Simulation summary

Compound, Space group, System, Method, Remark, Result
trigonal ThLi2Br6, "P-31m, trigonal", "sheet, 2 layers", r2SCAN+D3(BJ), -, E_vac − E_CBM 3.34 eV
ordered Ga0.5Al0.5Se, -, sheet, r2SCAN, doubtful, E_vac − E_VBM 5.70 eV
MnCs2Br6, -, "(111) film, about 12 Å thick (on the ordered crystal's own axes), with K for the outermost Cs", PBEsol, -, calculated energy gap 0.82 eV
InGa2As2Sb, I-4m2, "(100) surface, 6.3 Å film", HSE06, doubtful: it includes the strain energy of another functional's geometry, surface energy σ 0.59 J m-2
triclinic Pb7S3Se2Te2, "P1, triclinic", -, HSE06, -, calculated largest energy gap near the Fermi level 0.749 eV; calculated gap between the highest occupied and lowest unoccupied levels 0.749 eV
hexagonal Co3Rh3MoTa, "P-6m2, hexagonal", "neutral H interstitial (H_i), 24-atom cell", PBEsol, doubtful: the result may have an error that comes from the set-up or the analysis, density of states N(E) averaged over approximately E_F ± 0.4 eV 0.805 states/eV per atom
orthorhombic Rh2Ta, "Cmmm, orthorhombic", "(100) facet, 3.9 Å film", BEEF-vdW, doubtful: it includes the strain energy of another functional's geometry, surface energy σ 2.50 J m-2
tetragonal ordered In0.5Al0.5Po, "I4/mcm, tetragonal", -, r2SCAN, -, volume per atom 33.3 Å3/atom
orthorhombic Mg2BaS3, "Immm, orthorhombic", "neutral vacancy on the Ba sublattice (VBa), 30-atom cell", r2SCAN, -, largest single-site spin moment (m_max) 0.196 μB
trigonal Sn5Te7, "P-3m1, trigonal", -, LDA, -, ΔE_f -0.21 eV per atom
Sr5Sn2, C2/c, "(001) surface, 12.6 Å film", PBEsol, -, density of states N(E) averaged over approximately E_F ± 0.2 eV 0.883 states/eV per atom
tetragonal Al5Fe3, "P4/mmm, tetragonal", "(110) facet, 6.2 Å film", MEAM (force field), -, surface energy σ 1.17 J m-2
monoclinic Si2GeO6, "C2, monoclinic", -, HSE06, -, "E_mix (ref. SiO2 and GeO2, both P3221) 8.179 meV/atom"
ilmenite-type calcium stannate, -, "substitutional Mo on the Sn site (MoSn), 1 in 6", PBEsol, -, net magnetic moment of the simulation cell (spin only) 1.998 μB; largest single-site spin moment (m_max) 1.120 μB
Ba2SnTiO6, Fm-3m, "Sc substituting for Ti, 1 in 4", r2SCAN, -, lattice parameter a 8.184 Å; average distance from the dopant site to its 6 nearest neighbors 2.085 Å; change in average atomic volume 1.943 %
monoclinic Ni2PtCo2, "C2/m, monoclinic", -, HSE06, -, density of states N(E) averaged over approximately E_F ± 0.2 eV 0.371 states/eV per atom; spin polarisation near the Fermi level -45.14 %; largest single-site spin moment (m_max) 2.233 μB